Calculations on the (0001) hexagonal Zn$_4$AuZr surface (space group P6/mmm, no. 191) with RPBE (remark: on (0001), C next to Au, O to Zn) yield a dissociative adsorption barrier of gas-phase CO$_2$ (RPBE) of 1.827 eV and a CO$_2$ dissociation TS energy (RPBE) of 1.83 eV.

Calculations on the (10$\bar{1}$) monoclinic Nb$_2$S$_3$ surface (space group P2$_1$/m, no. 11) with RPBE (remark: on (10−1), next to Nb) yield a dissociative adsorption barrier of gas-phase CO$_2$ (RPBE) of 1.781 eV, a RPBE dissociative adsorption energy of CO$_2$ (adjacent fragments) of 0.21 eV and a CO$_2$ dissociation TS energy (RPBE) of 1.78 eV.